[r2SCAN molecular dynamics] Pt(111) without adsorbates, one impact of a neutral 6.8 eV Xe atom, approach at 45° from perpendicular, extrapolated incoming path passing two first-layer Pt atoms at 1.71 and 0.47 Å, target temperature 0 K (remark: not checked against measurements; one trajectory, not a mean): number of substrate bonds left broken = 0.00
[r2SCAN molecular dynamics] Mo(110) without adsorbates, one impact of a neutral 35 eV Ar atom, incident along the normal, on a line that passes 0.87 Å from Mo at the top and 0.84 Å from Mo 2.1 Å below the top, slab at 0 K (remark: not checked against measurements; one trajectory, not a mean): number of substrate bonds left broken = 0.00
[r2SCAN molecular dynamics] bare Si(100)-p(2×2) surface with asymmetric dimers, one impact of a neutral 5 eV H atom, normally incident on a substrate at 0 K, aimed 0.1 Å off the outermost silicon atom, along a line 0.10 Å from top-layer silicon and 1.82 Å from silicon 1.4 Å beneath the top (remark: not checked against measurements; one trajectory, not a mean): number of substrate bonds left broken = 0.00
[r2SCAN molecular dynamics] bare W(100), one impact of a neutral 15 eV He atom, incident along the normal, on a line that passes 0.55 Å from W at the top and 1.49 Å from W 1.5 Å below the top, slab at 0 K (remark: not checked against measurements; one trajectory, not a mean): number of substrate bonds left broken = 0.00
[r2SCAN molecular dynamics] clean monoclinic HfO2(-111) surface, one impact of a neutral 50 eV Ar atom, incident along the normal, aimed at a point 0.1 Å from the highest atom, which is O, on a line that passes 0.10 Å from O at the top and 1.82 Å from Hf 0.9 Å below the top, slab at 0 K (remark: not checked against measurements; one trajectory, not a mean): number of the slab's bonds left broken (between the atoms that remain, after relaxing) = 3, number of new bonds in the slab (between the atoms that remain, after relaxing) = 4